r2SCAN gives Ca8 Pd2 Zn1 (#8) a palladium electric field gradient (V_zz) of -4.91 ×10²¹ V/m², an asymmetry parameter of the electric field gradient at Pd of 0.35, a size of the Pd NMR quadrupolar coupling C_Q of 78.4 MHz, a frequency of the uppermost Pd NQR line of 23.0 MHz, a zinc electric field gradient (V_zz) of -1.13 ×10²¹ V/m² and an asymmetry parameter of the electric field gradient at Zn of 0.38.